Calculated properties

a shorted capacitor of tetragonal (P4mm) KNbO3 (001) between LaO-ended LaNiO3(001) electrodes, 17 cation planes thick, ending in NbO2, cubic perovskite LaNiO3 strained to fit the film, abrupt single-domain model, at the interface that the polarization points away from / r2SCAN+rVV10 (remark: not checked against measurements) / interfacial separation (outermost film cations to first electrode plane): 2.14 Å / buckling of the first electrode layer: 0.26 Å / areal charge density σ of the nearer electrode half from Bader analysis: 0.89 e/nm² / ⟨q_Bader⟩ of the film's outermost O atoms: -1.30 e / Δz_max of the film's O beyond its outermost cations: 0.19 Å
Si(100)-(2×1) fully terminated by H–Si–Si–OH dimers, all oriented the same way along the row, reaction O-H* + SiCl4 → O-SiCl3* + HCl (first ligand exchange), 1.18 nm² supercell / r2SCAN+rVV10 / zero-point energy correction to the activation barrier from the adsorbed state: -0.02 eV / zero-point vibrational energy (ZPVE) correction to the transition state energy with respect to the isolated reactants: 0.00 eV / ΔZPE of adsorption prior to reaction: 0.02 eV / zero-point energy correction to the reaction energy (separated reactants to separated products): -0.09 eV